Computed values

Compound	Symmetry	Case	Method	Result
SrAu2Al	#62	(101) surface plane, Au-terminated, with Sr and Au beneath	DFT-r2SCAN	outer atoms move out from slab middle (Au) -0.17 Å
Cd4BeSe5	#82	(110) surface plane, terminated by a half-occupied layer of Se, with Cd beneath	r2SCAN+rVV10	outer atoms move out from slab middle (Se) 0.17 Å
Ba2Zr7O16	#148	(10-11) surface plane, Zr-terminated, with O beneath	DFT-r2SCAN	outer atoms move out from slab middle (Zr) -0.47 Å
Zn4SeS3	R3m	(11-20) surface, ending in Zn4SeS3 over Zn4SeS3	DFT-r2SCAN	outer atoms move out from slab middle (Se) 0.37 Å; outer atoms move out from slab middle (S) 0.05 Å
scheelite lutetium niobate	#88	(101) surface plane, O-terminated, with Lu beneath	DFT-r2SCAN	outer atoms move out from slab middle (O) 0.09 Å
τ-MnAl	P4/mmm	(101) surface, ending in MnAl over MnAl	DFT-r2SCAN	outer atoms move out from slab middle (Al) 0.12 Å; outer atoms move out from slab middle (Mn) 0.02 Å
Ca4Pt3Au	#123	(101) surface plane, terminated by a half-occupied layer of PtAu, with 2 Ca beneath	DFT-r2SCAN	outer atoms move out from slab middle (Pt) -0.38 Å; outer atoms move out from slab middle (Au) -0.35 Å
sodium tetrasulfide (NaS2)	#122	(001) surface plane, Na-terminated, with 2 S and 2 S beneath	DFT-r2SCAN	outer atoms move out from slab middle (Na) -0.34 Å
LaNiPtGa2	#129	(103) surface plane, NiGa-terminated, with Pt beneath	DFT-r2SCAN	outer atoms move out from slab middle (Ni) -0.45 Å; outer atoms move out from slab middle (Ga) -0.02 Å
Sc4Pt5In	#123	(101) surface plane, terminated by a half-occupied layer of PtIn, with ScPt beneath	DFT-r2SCAN	outer atoms move out from slab middle (Pt) -0.21 Å; outer atoms move out from slab middle (In) 0.06 Å
Sr2LaSbO6	#14	(10-1) surface plane, O-terminated, with O and O beneath	DFT-r2SCAN	outer atoms move out from slab middle (O) -0.39 Å
BaCuSi	P213	(210) surface, ending in Cu over Cu and Si	DFT-r2SCAN	outer atoms move out from slab middle (Cu) -0.65 Å